{"compound": "tetragonal LaAsS", "space_group": "P4mm", "method": "HSE06", "calculated band gap [eV]": 0.00}
{"compound": "tetragonal Na2CuSbSe4", "space_group": "I-4", "method": "HSE06", "calculated band gap [eV]": 1.53}
{"compound": "tetragonal Li8Zn4GaGe2VS16", "space_group": "I-4", "method": "HSE06", "calculated band gap [eV]": 2.30}
{"compound": "triclinic Cu2Th3S7", "space_group": "P1", "method": "HSE06", "calculated band gap [eV]": 2.56}
{"compound": "orthorhombic Ba10CuB5N12", "space_group": "Imma", "method": "HSE06 with spin-orbit coupling", "calculated band gap [eV]": 1.96}
{"compound": "orthorhombic PbTiO4", "space_group": "Pca21", "method": "QSGW", "calculated band gap [eV]": 3.45}
{"compound": "TaNb3N4", "space_group": "P-6m2", "method": "r2SCAN", "calculated band gap [eV]": 0.00}
{"compound": "monoclinic Cs2SbOF5", "space_group": "Cm", "method": "r2SCAN+rVV10", "calculated band gap [eV]": 3.88}
{"compound": "Ti4Ta2Ga3C4", "space_group": "P-6m2", "method": "r2SCAN", "calculated band gap [eV]": 0.00}
{"compound": "trigonal MgBe4Se2S3", "space_group": "P3m1", "method": "HSE06", "calculated band gap [eV]": 3.36}
{"compound": "trigonal Ba3MnTa2O9", "space_group": "P-3m1", "method": "r2SCAN", "calculated band gap [eV]": 1.91}
{"compound": "L21 Fe2TiSn", "method": "HSE06", "calculated band gap [eV]": 0.00}